DFT results

DFT-HSE06 run on monoclinic F12SrTl2V3 [C2/m, no. 12] finished: largest unsigned sphere-projected magnetic moment among vanadium sites = 1.89 Bohr magnetons
DFT-r2SCAN run on hexagonal Co2Zn3Zr3 [P-62m, no. 189] finished: bulk modulus B0 = 115 GPa
r²SCAN+rVV10 run on C14H28Cu2O20 [P-1] finished: shortest H–O bond length = 0.97 angstrom, shortest H–C bond length = 1.08 angstrom, shortest C–O bond length = 1.25 angstrom, closest C–C contact distance = 1.37 angstrom, shortest Cu–O bond length = 1.95 angstrom
r²SCAN+U run on triclinic Co3O14P4 [P-1, no. 2] finished: second-order elastic constant C24 = -29.3 GPa, second-order elastic constant C25 = -1.9 GPa, second-order elastic constant C26 = -30.9 GPa, second-order elastic constant C34 = -38.7 GPa, second-order elastic constant C35 = -23.6 GPa, second-order elastic constant C36 = -10.0 GPa
r²SCAN+U run on monoclinic Li4Mn3Ni3O16Te2 [Cm, no. 8] finished: shortest Li–O bond length = 1.77 angstrom, shortest Mn–O bond length = 1.82 angstrom, shortest Te–O bond length = 1.90 angstrom, shortest Ni–O bond length = 1.96 angstrom
DFT-r2SCAN run on rhombohedral Al3Pt4Y [R-3m, no. 166] finished: L* value = 85, colour parameter a* = -3, b* = 7, chroma in the CIE L*a*b* colour space = 7
r²SCAN+U run on monoclinic CrO12V5 [C2, no. 5] finished: B/G ratio = 1.79, speed of sound (longitudinal) = 6.17 km s⁻¹, transverse acoustic velocity = 3.49 km s⁻¹, mean sound velocity vm = 3.88 km s⁻¹, TD = 492 K, minimal lattice thermal conductivity (k_min) = 1.3 W/mK
DFT-r2SCAN run on rhombohedral Ir2La3Rh7 [R-3m, no. 166] finished: 5d orbital population per La atom (occupied states) = 2.2, occupied La 5d band center relative to the Fermi level = -2.52 eV, 4f orbital population per La atom (occupied states) = 0.2, occupied La 4f band center relative to the Fermi level = -1.68 eV, 4d orbital population per Rh atom (occupied states) = 8.2, occupied Rh 4d band center relative to the Fermi level = -2.46 eV